First-principles data

1. tetragonal ZrVMoGa<sub>4</sub> [No. 119]: WC (remark: doubtful: it includes the strain energy of another functional's geometry) enthalpy of mixing ΔH<sub>mix</sub> from the I4/mmm end members ZrV<sub>2</sub>Ga<sub>4</sub> and ZrMo<sub>2</sub>Ga<sub>4</sub> -12.45 meV atom⁻¹